Calculated properties

formula, system, functional, effective mass of electrons [m_e], observed
perovskite cesium calcium hydride, -, PBEsol, 0.44, -
coesite (silica), -2% biaxial strain in the (100) plane, r2SCAN, 0.47, "SiO2 (amorphous): electron mass 0.5 m_e (film, tunnelling effective mass, thermally grown thin oxide, Fowler-Nordheim tunnelling)"